DFT results

LAK predicts that a gold-for-silicon substitution (Au_Si) in hafnium silicide Hf3Si2 [P4/mbm] (1 out of 12) has a density of electronic states g(E) within roughly 0.4 eV on either side of the Fermi level of 0.609 states/eV per atom.
HSE06 hybrid DFT gives the Nb-Pd compound Nb13Pd3 [Amm2] a density of electronic states g(E) within roughly 0.4 eV on either side of the Fermi level of 0.683 states/eV per atom.